{"formula": "hexagonal Co3 Th7", "sg": "P6_3mc, #186", "xc": "r²SCAN", "bulk modulus B [GPa]": 74}
{"formula": "rhombohedral As2 Ba3 O8", "sg": "R-3m, #166", "xc": "r2SCAN, averaged at 300 K, over all directions", "avg. m_h* [m0]": 3.88}
{"formula": "tetragonal O5 Si1 Sr3", "sg": "P4/ncc, #130", "xc": "HSE", "calculated direct band gap [eV]": 5.59}
{"formula": "monoclinic Be1 O48 W12 Zn11", "sg": "C2, #5", "xc": "r2SCANh", "V/N [Å³/atom]": 10.8}
{"formula": "tetragonal Al2 O1 Y4", "sg": "I4/mmm, #139", "case": "(001) slab", "xc": "r2SCAN+rVV10", "specific surface energy [J m⁻²]": 0.90}
{"formula": "tetragonal O4 Sn2 Ti1", "sg": "P4_2/mbc, #135", "xc": "GGA-PBEsol", "V/N [Å³/atom]": 15.2}
{"formula": "Ba8SrAu4ZrO16", "sg": "P1", "xc": "HSE", "calculated band-gap energy [eV]": 2.98}
{"formula": "cubic As1 Pd1 Se1", "sg": "P2_13, #198", "measured": "As1 Pd1 Se1 (kalungaite, Pa-3): density = 7.59 g/cm³ (calculated from X-ray cell, natural mineral)", "xc": "r²SCAN", "ρ [g/cm³]": 7.46, "energy relative to competing phases [meV/atom]": -49, "cohesive energy (E_coh) [eV/atom]": 3.55, "density of states at the Fermi energy [per eV per atom]": 0.52}
{"formula": "hexagonal Hf1 Mn2", "sg": "P6_3/mmc, #194", "xc": "r²SCAN", "shear elastic modulus [GPa]": 91, "elastic modulus [GPa]": 207}
{"formula": "MnZr24W7N48", "sg": "Cm", "xc": "r²SCAN", "shear elastic modulus [GPa]": 81, "elastic modulus [GPa]": 212}
{"formula": "tetragonal Ba1 F4 Pd1", "sg": "I4/mcm, #140", "xc": "HSE", "V/N [Å³/atom]": 17.5}
{"formula": "tetragonal Fe1 Pd3", "sg": "I4/mmm, #139", "xc": "r²SCAN", "V/N [Å³/atom]": 14.4}